DFT results

Q: What does HSE06 give for Zr5TaAu2 (P-4m2)?
A: The compression modulus is 138 GPa.

Q: What does r2SCAN give for Ag2PbI4 (C2/m)?
A: The mass density is 5.652 g cm⁻³, the avg. NN distance rNN is 2.879 angstrom, the unit cell dimension a is 15.01 angstrom, the lattice constant b is 4.746 angstrom, the lattice parameter c is 7.878 angstrom and the cell angle beta (conventional cell) is 103.0 degrees.

Task: estimate the PBEsol result for BaSrRhNiO6 (F-43m) (remark: doubtful).
Answer: total magnetic moment per atom 0.43 μ_B/atom

Task: estimate the MACE-MPA-0 (machine-learned potential) result for Zn2WMoN4 (P-6m2).
Answer: formation energy from the elements -0.15 eV/atom